{"formula": "intermetallic V5Ga", "sg": "Cmmm, No. 65", "xc": "r2SCAN", "remark": "doubtful: two programs disagree under PBEsol", "lattice constant b [Å]": 12.27}
{"formula": "LiS8 (lithium sulfide)", "sg": "P-1, No. 2", "xc": "rVV10", "remark": "doubtful: the cells may differ in a second way, such as a distortion that only some of them made, so their differences needn't come from the stated change", "lattice constant b [Å]": 6.441, "lattice constant c [Å]": 6.542}